{"formula": "Lu4NbTl3", "sg": "I4/mcm, #140", "xc": "r2SCAN", "maximum local magnetic moment [Bohr magnetons]": 0.37, "saturation magnetization [T]": 0.06, "spin polarization ratio at the Fermi energy (absolute value) [%]": 5, "magnetic energy difference ΔE = E_other − E_FM (lowest-energy other order) [meV per magnetic atom]": 1}
{"formula": "Cs2UO2Br4", "sg": "P21/c", "xc": "r2SCAN", "magnetization M [μ_B/atom]": 0.00}
{"formula": "Ce2Be10C7", "sg": "I4/mmm, #139", "xc": "PBE", "crystallographic density D_x [g/cm³]": 4.70, "decomposition energy (negative if stable) [meV per atom]": 30, "cohesive energy E_c [eV/atom]": 5.52, "electronic DOS g(E_F) [per eV per atom]": 0.18}
{"formula": "Sr5Pb2S2I10", "sg": "P3m1, #156", "xc": "HSE06", "calculated band gap [eV]": 2.19}
{"formula": "tetraphosphorus nonaoxide", "sg": "R-3, #148", "xc": "r2SCAN+D4", "volume per atom [Å^3/atom]": 13.2}
{"formula": "RbEuNb2O6", "sg": "Fm-3m, #225", "xc": "r2SCAN", "ΔH_f [eV/atom]": -2.91}
{"formula": "CsCl2F", "sg": "P4/mmm, #123", "xc": "r2SCAN+rVV10", "magnetization M [μ_B/atom]": 0.00}
{"formula": "serrabrancaite (MnPO4·H2O)", "xc": "PBEsol+DMFT at 600 K", "minimum of the magnetic-ion character at the VBM and at the CBM (DMFT, 0 if gapless or if the gap is set by a wide band) [%]": 71, "average long-lived magnetic moment of the Mn atoms from DMFT [Bohr magnetons]": 3.9}